* Al(CH₃)₃ on Al/Ni-terminated NiAl(110) with preadsorbed acac (2.4 nm⁻²), 1.64 nm² cell, acac: acetylacetonate: rev-vdW-DF2 closest Al(ads)–Ni(surf) contact 2.46 Å, shortest bond between an Al atom of the adsorbate and an Al atom of the surface 2.82 Å, closest C(ads)–Al(surf) contact 2.17 Å, d_max(Al-C) within the adsorbate 2.25 Å